Simulation summary

In2Ga3AlSb6 (Pm) was studied in DFT-LDA, where its mixing energy relative to In5AlSb6 and Ga5AlSb6 in the Pm structure equals 11.79 meV/atom.